1. GaN(10-10) with each topmost Ga capped by one NH2 and each topmost N by one H, etch step *Ga + *NH + HF(g) + H2O(g) → *Ga-F + *NH-H + H2O(g) (HF splitting its H-F bond over Ga and NH, with H2O as the proton's relay), 0.99 nm² supercell: r2SCAN+rVV10 length of the newly formed Ga–F bond in the product 2.13 Å, length of the newly formed N–H bond in the product 1.03 Å